Simulation summary

Task: estimate the r2SCAN+SOC result for Co$_5$Rh (space group C2/m).
Answer: magnetic anisotropy constant 0.11 MJ/m³, magnetic anisotropy energy 0.0099 meV per magnetic atom, magnetic anisotropy field 0.16 T, magnetic hardness parameter 0.21 and bound on the energy product 208 kJ/m³

Task: estimate the r2SCAN+SOC result for Fe3Rh4Zn (space group R-3m).
Answer: magnetic anisotropy constant 0.068 MJ/m³, magnetic anisotropy energy 0.015 meV per magnetic atom, magnetic anisotropy field 0.11 T, magnetic hardness parameter 0.20 and bound on the energy product 126 kJ/m³